| compound | space group | system | method | result |
|---|---|---|---|---|
| cobalt tetrafluoride | R3̄ | element: Li | r2SCAN+U | calculated band gap after filling with lithium 0.53 eV |
| Ta₃Ni₄Ir₃Pt₂ | P1̄ | - | r2SCAN meta-GGA | atomic volume 14 Å^3/atom |
| PF3 | P213 | - | r2SCAN+D4 | E_latt 24.4 kJ mol⁻¹; lattice energy without dispersion correction 11.3 kJ mol⁻¹ |
| Zr₃Si₂B₄ | Cmmm | - | DFT (PBE) | calculated band-gap energy 0.0 eV |